DFT results

| Compound | Space group | Case | Theory | Calculated bandgap [eV] |
|---|---|---|---|---|
| CaMgSe<sub>2</sub> | #166 | start: r²SCAN | GW (G0W0@r2SCAN) | 4.40 |